1. first transition state in the aqueous cleavage of the Si-O bond of Si(OH)2(O⁻)-OSiH3 (a cluster model of SiO2 in an alkali) by HF with H3O⁺, 3 further explicit waters, etchant at 1 mol/L, its parts already together, associative path; at this point: Si-F forms: B3LYP-D4/C-PCM internuclear distance of the scissile Si–O bond to the leaving group 1.648 Å, imaginary-mode frequency ν_i (magnitude) 162 cm⁻¹, silicon–fluorine separation along the forming bond 2.270 Å, angle between the incoming and leaving groups at the reaction center 178 deg
2. surface reaction AlH(CH₃)₂Cl* + Ir(CO)₃* ⟶ Al(CH₃)₂Cl* + IrH(CO)₃* on the Al/Ir-terminated IrAl(110) slab: rev-vdW-DF2 (remark: this method missed its lab check; a bond is so stretched that an adsorbate may be little more than its pieces) energy barrier measured from the isolated adsorbed reactants 1.05 eV
3. amorphous InGaZnO4 (cooled at 3 K/ps), Ga atom (bonded to 4 O; 1.91 Å from the defect) at an O vacancy (charge +2; the missing O was bonded to 1 In, 1 Ga and 2 Zn; nearest metals Ga at 1.9 Å, In at 2.1 Å, Zn at 2.5 Å, Zn at 2.5 Å and In at 3.7 Å): LAK on r²SCAN geometries (remark: such values missed their lab check; a learned potential made the glass) quadrupole interaction constant C_Q of the ⁷¹Ga nucleus 27.3 MHz
4. non-crystalline In-Zn oxide of metal composition In:Zn = 1:1, O atom (bonded to 1 In and 3 Zn; 3.48 Å from the defect) at interstitial H (charge -1; as a hydroxyl; nearest metals Zn at 2.5 Å, Zn at 2.6 Å, Zn at 2.7 Å, In at 2.8 Å and Zn at 3.0 Å): HSE06 on r²SCAN geometries (remark: such values missed their lab check; a learned potential made the glass; it may ionize in a larger cell; metals trap two of the electrons, and in HSE06 such forms are almost never as stable as charge +1; includes a lasting rearrangement of the glass) NQCC C_Q for ¹⁷O -2.20 MHz
5. isolated slab of 10 cation layers cut parallel to the (010) plane of β-Ga₂O₃ (space group C2/m), indexed on a 12.2 × 3.0 × 5.8 Å cell, with 2 H2O taken up on each face per 69 Å² cell: r²SCAN+rVV10 (remark: not checked against measurements; sensitive to the arrangement of H) absolute difference in E_vac between the top and bottom surfaces 0.00 eV
6. silicon (Fd3̄m), Si-site Al impurity at the Frank partial bounding an extrinsic stacking fault, Burgers vector 1/3⟨111⟩, line along ⟨110⟩, fault plane (111), core structure: 5/7 ring, with every atom fourfold, one defect per 15.4 Å of line: HSE06 on r²SCAN geometries (remark: not checked against measurements) thermodynamically stable defect charge state at the core, midgap Fermi level -1 e, stable q (bulk site, E_F − E_V = E_g/2) -1 e, charge transition level ε(+1/0) at the dislocation core, relative to the bulk VBM 0.40 eV, charge transition level ε(0/-1) at the dislocation core, relative to the bulk VBM 0.46 eV
7. non-crystalline Ga-Zn oxide of metal composition Ga:Zn = 2:1, Zn atom (bonded to 5 O; 3.75 Å from the defect) at an O vacancy (charge 0; the missing O was bonded to 3 Ga; nearest metals Ga at 1.6 Å, Ga at 1.7 Å, Ga at 2.4 Å, Ga at 2.8 Å and Zn at 3.1 Å): HSE06 on r²SCAN geometries (remark: such values missed their lab check; a learned potential made the glass; includes a lasting rearrangement of the glass) ⁶⁷Zn quadrupolar coupling constant C_Q 28.9 MHz
8. α-cristobalite SiO2(101) with 4.9 single silanols per nm², N atom (in a molecule with no bond to the surface; bonded to 3 C; accepting an H bond from O) of intact adsorbed NEt3, coverage 0.61 per nm²: r²SCAN ΔSCF on r²SCAN+rVV10 geometries (remark: its lab check passed, but had no case like this) N 1s binding energy (referenced to the vacuum level of the adsorbate-free surface, calibrated to one measured line) 405.17 eV
9. H loss from cyclo[CCH(O)CH₂CH₂CCHCH₂CH₂]* to the surface, giving cyclo[CCH(O)CH₂CH₂CCHCH₂CH]* + H*, on Ir(111): r²SCAN+rVV10//rev-vdW-DF2 (remark: not checked against measurements) reaction energy at infinite separation of the adsorbed species -0.65 eV
10. Ge:ZrO₂ in the antipolar Pbca phase, 6.25 cation% Ge, clamped to the polar phase's (001) plane at -2% biaxial strain, in its own lowest orientation, one quasi-random Zr30Ge2O64 cell: DFT (r2SCAN) (remark: not checked against measurements) relative energy (polar Pca2_1 film = 0) 1.0 meV per formula unit
11. monoclinic HfO₂(1̄11) hydroxylated to 2.3 bridged and 2.3 terminal OH groups/nm², surface Hf atom (bonded to 6 O, and to O of the adsorbate; 1.9 Å below the adsorbate-free surface's top heavy atom) beside the adsorbed product of the step O-Hf(NEt2)3* + H2O → O-Hf(NEt2)2(OH)* + HNEt2 (earlier: Hf(NEt2)4 binds at O-H and loses NEt2 as HNEt2), coverage 0.76 per nm²: HSE06 ΔSCF on r²SCAN+rVV10 geometries (remark: its lab check passed, but had no case like this; the product may have lower forms; less sure for a transition metal in a compound) ΔBE(Hf 4f7/2) vs. the substrate peak 0.01 eV
12. Mg-Zr co-doped wurtzite AlN with 16.7% Mg and 16.7% Zr on the cation sites, (0001) film at -3% biaxial strain, one quasi-random Al32Mg8Zr8N48 cell: r²SCAN+rVV10 (remark: this method missed its lab check) kt² 7.2 %
13. hydroxylated hexagonal La₂O₃(0001) at a coverage of 10.0 OH per nm², reaction O-H* + AlMe2(OiPr) → O-AlMe(OiPr)* + CH4 (first ligand exchange), 1.20 nm² cell: r²SCAN+rVV10 zero-point energy correction to the activation energy from the adsorbed state -0.07 eV, zero-point vibrational energy (ZPVE) correction to the TS energy, relative to the separated reactants -0.05 eV, ΔZPE_ads before reaction 0.02 eV, ΔZPE of reaction (separated reactants → separated products) 0.02 eV
14. amorphous InGaZnO_x (In/Ga/Zn molar ratio 2/3/1), O atom (neighbours Ga at 1.90 Å (which has 5 O), Ga at 1.94 Å (5 O), Ga at 1.98 Å (5 O), Zn at 2.15 Å (5 O); 2.46 Å from the defect) at interstitial H (charge 0; as H on metal; nearest metals Zn at 1.8 Å, Ga at 2.6 Å, Ga at 2.7 Å, Ga at 2.9 Å and Zn at 3.1 Å): DFT (r2SCAN) (remark: a learned potential made the glass; this form is never the stable one in HSE06) s-projected atomic spin population (PAW sphere) 0.005 electrons, on-site p spin magnetisation within the PAW radius 0.073 electrons
15. isolated H⁰–Rh⁰ atom pair, lowest electronic state found, classical scattering by the repulsive part of the potential, by centre-of-mass energy: scalar-relativistic CCSD(T) (remark: not checked against measurements) momentum-transport cross section for collisions at 100 eV 1.03 Å², momentum-transport cross section for collisions at 300 eV 0.511 Å², momentum-transport cross section for collisions at 1000 eV 0.182 Å², momentum-transport cross section for collisions at 3000 eV 0.0577 Å²
16. reaction Ti(N(CH3)2)4(g) + 2 SiH3CH3(g) → TiSi2(s) + 4 CH3NCH2(g) + 4 H2(g) + 2 CH4(g): CCSD(T) with measured sublimation enthalpies and rev-vdW-DF2's formation energy of the solid 298 K reaction enthalpy 3.33 eV
17. an extra Co atom in amorphous Si2N2O, mean over cells' lowest sites: HSE06 on r²SCAN geometries (remark: not checked against measurements; a learned potential made the glass; the guest binds to a flaw of the glass in some cells) double donor level (2+/+) above E_v 1.34 eV, donor level (+/0) above E_v 2.31 eV, acceptor level (0/-) above E_v 3.43 eV
18. h-BN-like GaN with 50% Sc substitution on the cation sublattice, layers constrained to be planar, clamped to the wurtzite phase's (0001) plane at 0% biaxial strain, one quasi-random Ga24Sc24N48 cell: r²SCAN+rVV10 (remark: not checked against measurements) energy relative to the wurtzite film 172.9 meV per formula unit
19. reaction ReF₅(g) + e⁻ → ReF₄⁺(g) + F(g) + 2e⁻: B2GP-PLYP-D3(BJ)//ωB97X-D3(BJ) (remark: not checked against measurements) reaction threshold energy from thermochemistry at 0 K 13.80 eV
20. the aqueous cleavage of the Ge-H bond of Ge(GeH3)F2-H (a cluster model of germanium) by F⁻, 3 further explicit waters, etchant at 1 mol/L, associative path: r²SCAN-D4/SMD//B3LYP-D4 (remark: this method missed its lab check; ωB97M-V's barriers for Ge and SiGe are far above those from measured etch rates) Gibbs free energy barrier at 25 °C (largest rise from the reactants or any preceding minimum) 108.0 kJ/mol, decadic logarithm of the Eyring–Polanyi rate per bond in s⁻¹ at 25 °C with etchant at 1 mol dm⁻³ -6.1
21. reaction RuCp2* → Ru(Cp)* + (Cp)* on Ru(10-11): r²SCAN+rVV10//rev-vdW-DF2 (remark: the same calculation in rev-vdW-DF2 missed its lab check; the saddle is mainly another motion than the bond's breaking) activation barrier relative to the adsorbed reactant 1.27 eV, E_TS − E(gas-phase reactant) -0.39 eV
22. Y2Cu2In (P4/mbm), r2SCAN structure: r²SCAN+SOC + Boltzmann transport with a constant mean free path (remark: the same calculation in r2SCAN missed its lab check) effective carrier density derived from the magnitude of the averaged Hall coefficient at 295 K 5.47 ×10²² cm⁻³, Hall mobility at 295 K normalized to a 1 nm mean free path 0.843 cm2/V·s
23. beta-silicon nitride, interstitial hydrogen, charge -1, Cs symmetry: HSE06 at r²SCAN's lattice average distance between the defect H atom and 2 neighboring Si atoms 1.593 Å
24. bare Cu(111), C atom (in C5H5; bonded to H and 2 C, and to Cu of the surface; one of 4 alike) of reacted MgCp2 (split into C5H5Mg (on Cu) and C5H5 (on Cu)), coverage 1.14 per nm²: r²SCAN+rVV10 (remark: other products may be lower) bond distance R(C–H) 1.08 Å, shortest C-C bond distance 1.42 Å, d_max(C–C) 1.44 Å, C–Cu bond length to the surface 2.18 Å, height above the topmost non-hydrogen atom of the adsorbate-free surface 2.2 Å
25. gaseous PCl2(SMe)⁺, doublet, cation of: dichloro(methanethiolato)phosphine: ωB97X-D3(BJ) q_Hirshfeld(P) 0.37 e, minimum Hirshfeld charge on a single Cl atom 0.13 e, highest q_Hirshfeld among the Cl atoms 0.14 e, Hirshfeld charge on the methanethiolato ligand 0.37 e, Hirshfeld spin density on P 0.46, lowest Hirshfeld spin population among the chlorine atoms 0.11
26. a free-standing (011) film of 8 cation layers cut from polar orthorhombic (Pca21) Hf0.5Zr0.5O2, polar axis c, Hf and Zr in alternate planes, with 3 H2O taken up on each face per 37 Å² cell: r²SCAN on r²SCAN+rVV10 geometries (remark: the same calculation in r2SCAN+rVV10 missed its lab check; includes the effect of the field from its faces' net charge; rough, as the bare film leaves this phase) average adsorption energy E_ads per H₂O molecule, referenced to the clean slab (negative if favourable) -1.099 eV
27. saddle point for the gas-phase MoOCl₄ + NH₃ → Mo(NH₂)(OH)Cl₄ addition, singlet path: ωB97X-D3(BJ) breaking H–N bond length 1.51 Å, H–N Mayer BO (bond being broken) 0.22, interatomic distance R(Mo-N) of the incipient bond 2.13 Å, Mayer bond order of the forming Mo-N bond 0.90, interatomic distance R(H-O) of the incipient bond 1.07 Å, Mayer bond order of the forming H-O bond 0.68
28. alpha-arsenic triselenide, substitutional oxygen on the selenium site, on the 4e site with 2 As neighbours at a mean 2.41 Å, in the growth that favours it most, with chemical potentials relative to the elements of -2.17 eV for O and -0.23 eV for Se: r²SCAN+rVV10 with HSE06 band edges (remark: not converged with the cell's size; a lower state may be missing; not checked against measurements) formation energy at the VBM for charge state -2 4.35 eV
29. fluorine-functionalized amorphous Al₂O₃ at a coverage of 7.2 F/nm², inhibitor layer of aniline (bound by aniline → aniline*), 1.11 nm² cell: r²SCAN+rVV10 (remark: this method missed its lab check on layers' densities and losses; one more molecule would fit; one patch of a glass that a learned potential made; the slab has a lower form) saturation density of molecules, until sites are exhausted or further molecules bind over 0.5 eV more weakly than the first 0.9 molecules per nm²
30. the Si adatom on Ni-terminated δ-Ni2Si(100), ideal cut, lowest-energy termination: r²SCAN + transition-state theory with r²SCAN vibrations (remark: this method missed its lab check on pure metals' adatoms) log10 D_defect (cm²/s) at 300 °C, ∥ [010] -10.4, base-10 logarithm of the surface mass-transport coefficient δD in cm³ s⁻¹ in the [010] direction at 100 °C, stoichiometric material -30.1, base-10 logarithm of the surface mass-transport coefficient δD in cm³ s⁻¹ in the [010] direction at 300 °C, stoichiometric material -23.2, base-10 logarithm of the surface mass-transport coefficient δD in cm³ s⁻¹ in the [010] direction at 400 °C, stoichiometric material -21.3
31. clean Pt(111), ordered monolayer of the thiol C6H6S (R-SH → RS* + ½ H2, R = phenyl), 4.28 molecules per nm², 2 per cell: optB88-vdW on rev-vdW-DF2 geometries (remark: not checked against measurements) grafting energy per molecule from the vapour onto the ungrafted surface (favourable when negative) -1.68 eV
32. rhombohedrally stacked 8-layer MoS₂ with the layer sequence AbA BcB CaC AbA BcB CaC AbA BcB, sites lettered from the bottom, anions in capitals: DFT (LDA) (remark: not checked against measurements) difference in mean electrostatic potential at the atomic sites (layer 8 minus layer 7, counted from the bottom) -96.1 mV